Computed values

Hf2Cd (I4/mmm, tetragonal), on the lattice of Hf2Sb | HSE06 | average DOS within approximately ±0.2 eV of the Fermi level: 0.683 states/eV per atom | mean magnitude of the group velocity on the Fermi surface: 4.818 10⁵ m/s